Calculated properties

Ca3N2 in R-3c; r2SCAN; thermal pressure coefficient at 300 K (r2SCAN): 2.16 MPa/K
BaFIrSb in P4/mmm, no. 123; r2SCAN; thermal pressure coefficient at 300 K (r2SCAN): 2.55 MPa/K